| crystal | symmetry | case | theory | remark | E_surf [J/m²] |
|---|---|---|---|---|---|
| Al3O6Sc(01-15) surface | R3, rhombohedral | - | DFT (r2SCAN) | - | 1.88 |
| C4Hf8N3(010) surface | C2/m, monoclinic | - | DFT (r2SCAN) | - | 1.87 |
| InSb3Te6 | P21/m | (101) surface | r2SCAN+rVV10 | - | 0.27 |
| BeKSb(0001) surface | P63/mmc, hexagonal | - | DFT (r2SCAN) | - | 0.49 |
| Co3O8Ti(031) surface | Immm, orthorhombic | - | DFT (r2SCAN) | - | 1.14 |
| Cu2O11Ta4(10-1) surface | C2/c, monoclinic | - | r2SCAN+U | - | 1.04 |
| Na2Cu3Se3 | Cmcm | (031) surface | r2SCAN+rVV10 | perhaps lowered by a distortion | 0.36 |
| B4MgNb(012) surface | Pmmm, orthorhombic | - | DFT (r2SCAN) | - | 2.77 |
| NaSr6Mg23 | Fm-3m | (311) surface | DFT (r2SCAN) | - | 0.64 |
| B4ScW(016) surface | P2/m, monoclinic | - | DFT (r2SCAN) | - | 2.36 |
| CdCu2S4Si(001) surface | I-42m, tetragonal | - | DFT (r2SCAN) | - | 0.39 |
| AsIr4Si3(001) surface | Pm, monoclinic | - | DFT (r2SCAN) | - | 1.64 |